Crystal  Space group  Case  Method  Remark  Result  expt.
GeSi3O8  P-4  +2% uniaxial strain along [100]  rigid-ion Morse (force field)  -  volume per atom 18.0 Å^3/atom  -
NaLiBa2Sb2  P-62m, #189  -  DFT-PBE  -  volume per atom 34.4 Å^3/atom  -
SrSnS3  R3m, #160  under an applied pressure of 3 GPa  HSEsol  -  theoretical direct band gap 0.977 eV  -
KLaWO4  I4mm, #107  -  rSCAN  -  average DOS within approximately ±0.2 eV of the Fermi level 0.385 states/eV per atom  -
HfW2TiSi4  Pm, #6  -  DFT-PBEsol  -  volume per atom 14.9 Å^3/atom  -
Al4GaN5  R3m, #160  -  PET-MAD-S 1.6+D3(BJ) (machine-learned potential)  without LO-TO splitting  ω_max(Γ) 857 1/cm  -
InGa4AsSb4  R3m, #160  -  DFT-PBE  -  a 4.393 Å; c-axis length 53.93 Å; crystal density 5.282 g/cm3; mean NN distance 2.655 Å  -
MnPd2Sb  P4/mmm, #123  ferromagnetic  AM05  -  magnetic moment per atom 1.04 μB/atom  MnPd2Sb (L2_1 Heusler, Fm-3m): saturation moment per atom = 1.1 μB